First-principles data

[r2SCAN+rVV10] tetragonal La₃₂BTe₂₃(110) slab (I-4): surface energy σ = 0.9 J m⁻²
[r²SCAN] triclinic PtPb₂Se₂(010) slab (P1): surface energy σ = 0.1 J m⁻²
[r²SCAN] CsRbSn2P2 (P21/m), (10-1) surface: surface energy σ = 0.2 J m⁻²
[r²SCAN] cubic PdHfGe(210) slab (F-43m) (remark: may be polar): surface energy σ = 2.1 J m⁻²
[r²SCAN] orthorhombic Bi₂O₃(101) slab (P2₁2₁2): surface energy σ = 0.4 J m⁻²
[r2SCAN+rVV10] monoclinic Mg₅Ca₃F₁₆(410) slab (P2/c): surface energy σ = 0.8 J m⁻²
[r²SCAN] Sc3Al5O12 (Ia-3d), (110) surface: surface energy σ = 2.2 J m⁻²
[r2SCAN+rVV10] tetragonal Ga₄PdRh₂(101) slab (P4/mmm): surface energy σ = 1.4 J m⁻²
[r2SCAN+rVV10] Cs2HgCd2Te4 (Ibam), (001) surface: surface energy σ = 0.3 J m⁻²
[r²SCAN] triclinic MoZrSc₂N₄(1-21) slab (P-1): surface energy σ = 1.4 J m⁻²
[r²SCAN] trigonal Ta₇N₉(01-12) slab (P321): surface energy σ = 1.9 J m⁻²
[r²SCAN] monoclinic Zr₅Bi₂O₁₃(010) slab (P2₁/c): surface energy σ = 0.3 J m⁻²
[r2SCAN+rVV10] Bi23MoAs8Te24 (P1), (001) surface: surface energy σ = 0.3 J m⁻²
[r2SCAN+rVV10] rhombohedral SbN₉(01-15) slab (R-3): surface energy σ = 0.2 J m⁻²
[r²SCAN] Zr5Pt2In4 (Pbam), (201) surface: surface energy σ = 1.6 J m⁻²
[r²SCAN] rhombohedral Re₅ZrSc₂(01-12) slab (R-3m): surface energy σ = 2.7 J m⁻²
[r²SCAN] FeHfTe (F-43m), (211) surface, no spin (remark: may be polar): surface energy σ = 1.8 J m⁻²
[r²SCAN] tetragonal NiBi₂O₄(102) slab (P4/ncc), spin polarization neglected: surface energy σ = 0.7 J m⁻²
[r²SCAN] monoclinic GaPd₂Si(001) slab (P2₁): surface energy σ = 0.9 J m⁻²
[r²SCAN] orthorhombic Ga₃Ta₂As(100) slab (Amm2): surface energy σ = 1.6 J m⁻²
[r²SCAN] hexagonal NiMoP(11-21) slab (P-62m), spin polarization neglected: surface energy σ = 1.9 J m⁻²
[r²SCAN] triclinic V₃SnPb₂CaTlO₁₂(100) slab (P-1) (remark: perhaps lowered by a distortion): surface energy σ = 0.3 J m⁻²
[r²SCAN] trigonal Hf₁₀Ge₇(3-1-21) slab (P-31m): surface energy σ = 1.9 J m⁻²
[r²SCAN] orthorhombic MoInSr₂O₅N(010) slab (Cmc2₁) (remark: perhaps lowered by a distortion): surface energy σ = 0.5 J m⁻²
[r²SCAN] TlCuZn14S16 (I-42m), (112) surface (remark: may be polar): surface energy σ = 0.7 J m⁻²
[r²SCAN] hexagonal ZrSc₃N(0001) slab (P6₃/mmc): surface energy σ = 1.2 J m⁻²
[r²SCAN] cubic Ir₂ZnS₄(100) slab (Fd-3m), alternative slab cut (remark: may be polar): surface energy σ = 1.2 J m⁻²
[r²SCAN] cubic AlGaAc₂O₆(110) slab (Fm-3m): surface energy σ = 1.5 J m⁻²
[r²SCAN] tetragonal Al₇Cu₂Fe(112) slab (P4/mnc), spin polarization neglected: surface energy σ = 1.4 J m⁻²
[r²SCAN] monoclinic Sc₂YGe₆SbTe₁₂(13-3) slab (C2/m): surface energy σ = 0.3 J m⁻²
[r²SCAN] rhombohedral RhNaS₂(0001) slab (R-3m): surface energy σ = 0.7 J m⁻²
[r²SCAN] orthorhombic CuAg₃₁S₁₆(001) slab (Amm2): surface energy σ = 0.3 J m⁻²